DFT results

[r²SCAN+U+rVV10] Cs3MoCl6 (P-31c): heat of formation = -1.9 eV atom⁻¹
[r²SCAN+U] RbFeBP2O8(OH) (P2_1/c): density-of-states mass of conduction electrons = 29 m_0, NC (300 K) = 4e+21 per cm³, separation between the lowest conduction band and the next one of the same spin = 0.01 eV, hole eff. mass = 8.9 m_0, hole DOS effective mass = 10 m_0, valence band effective density of states Nv at room temperature = 8.1e+20 per cm³